Computed values

| Formula | System | Functional | Remark | IR intensity per cell with the field normal to the surface [km/mol] |
|---|---|---|---|---|
| OH-terminated amorphous SiO<sub>2</sub> (4.1 OH nm⁻²) | band of the umbrella of CH3 bonded to C (mixed with the wag of CH2 bonded to C and N; 2 modes per cell) at the reacting site before the step (O)2Hf(NEtMe)2* + H2O → (O)2Hf(NEtMe)(OH)* + HNEtMe (earlier: Hf(NEtMe)4 binds at O-H and loses NEtMe as HNEtMe, then the grafted group loses NEtMe as HNEtMe to another O-H), 1.5 nm² surface cell | r2SCAN+rVV10 | not checked against measurements; one small patch, and a learned potential made the glass | 6.9 |